DFT results

Q: What does vdW-DF3-opt2 give for Hg2AuNbF6 in P-31m, No. 162 (species: Hg)?
A: The energy to give off solid Hg is 0.2 eV per Hg atom and the first-stage gravimetric mercury release capacity is 24.9 %.